DFT results

Compound	Symmetry	Functional	Result
wolframite-type InVO4	P2/c	PBE0	computed largest energy gap near the Fermi level 3.878 eV; computed energy separation between the highest filled and lowest empty states 3.878 eV
WSTe	R3m	GW (G0W0@r2SCAN)	computed minimum direct energy gap 2.144 eV